DFT results

1. potassium zinc phosphide KZnP [#194], (11-20) surface, 4.0 Å film: r²SCAN ionization potential (IP) 3.21 eV
2. yttrium selenide Y₂Se₃ [#15], (010) surface, 6.0 Å film: HSE06 ionization potential (IP) 5.80 eV
3. NiSiSe, (100) film, about 8 Å thick, with Te for the outermost Se: r²SCAN ionization potential (IP) 4.63 eV
4. magnesium zinc selenide Mg₄ZnSe₅ [#160], (11-20) surface, 4.1 Å film: r²SCAN ionization potential (IP) 6.38 eV
5. Sc2Bi2Sb2Te9 [Cm], sheet, 1 layer: HSE03 ionization potential (IP) 5.36 eV
6. CaTiF6 [Fm-3m], (001) surface, 8.2 Å film: r²SCAN ionization potential (IP) 10.01 eV
7. BaGeP2 [I-42d], (110) surface, 5.1 Å film: HISS ionization potential (IP) 4.73 eV
8. YHOSe [#11], (100) surface, 20.6 Å film: r2SCAN+D3(BJ)-ATM ionization potential (IP) 5.44 eV
9. Sr2ZnPBi [P21/m], (010) surface, 4.5 Å film: r²SCAN ionization potential (IP) 4.07 eV
10. strontium gold tin selenide SrAu₂SnSe₄ [#23], (010) surface, 7.9 Å film: HSE06 ionization potential (IP) 6.12 eV
11. GaIn₄As₄Sb [#8], (010) surface, 4.3 Å film: PBEsol ionization potential (IP) 5.05 eV
12. cesium magnesium thallium chloride CsMgTlCl₆ [#149], (11-20) surface, 13.3 Å film: r²SCAN ionization potential (IP) 7.39 eV
13. Mg₂GeO₄ [#55], (010) surface, 9.0 Å film: LAK ionization potential (IP) 6.84 eV
14. CoPS [Pmn21], (100) surface, 13.4 Å film: HISS ionization potential (IP) 5.48 eV
15. Y2ScN3 [P-3m1], (11-20) surface, 8.4 Å film: PBEsol ionization potential (IP) 2.80 eV
16. BiBaBO₄ [#12], (001) surface, 12.8 Å film: HSE03 ionization potential (IP) 5.81 eV